Computed values

Formula; Symmetry; System; Theory; Result
InScS2; R3m; -; SG4; lowest optical phonon at the zone centre (negative if imaginary) 49.70 cm⁻¹
Ga2MgSiN4; Pmm2; -; r2SCAN; "lowest optical phonon at the zone centre (negative if imaginary) 150.8 cm⁻¹; mean lattice thermal conductivity at 300 K 61.22 W/(m K); mean lattice thermal conductivity at 300 K with a single isotope of each element 65.15 W/(m K)"
Cd5HgSe4Te2; P3m1; +4.5% uniaxial strain along [11-20]; Stillinger-Weber (force field); lowest optical phonon at the zone centre (negative if imaginary) 26.48 cm⁻¹
wolframite-type TaScO4; -; -2% uniaxial strain along [010]; r2SCAN; "lowest optical phonon at the zone centre (negative if imaginary) 116.1 cm⁻¹; mean electronic relative permittivity 4.679; long-wavelength refractive index (mean over directions) 2.163"